{"formula": "tetragonal NbWC2", "sg": "P4/mmm, No. 123", "xc": "PBEsol", "volume [Å³ per atom]": 10.6}
{"formula": "trigonal Ti3CN2(10-10)", "sg": "P-3m1, No. 164", "case": "7.9 Å thin film", "xc": "SevenNet-0 (machine-learned potential)", "E_surf [J/m^2]": 2.76}
{"formula": "monoclinic NbW2Mo", "sg": "P2/m, No. 10", "case": "+1% biaxial strain in the (001) plane, indexed on the ordered cell", "xc": "r2SCAN+rVV10", "DOS near EF (about ±0.4 eV) [states/eV per atom]": 0.415}
{"formula": "tetragonal ordered Ta0.5Nb0.5Ru(1 1 0)", "sg": "P4/mmm, No. 123", "case": "6.5 Å thin film", "xc": "PBE", "work function Φ [eV]": 4.53}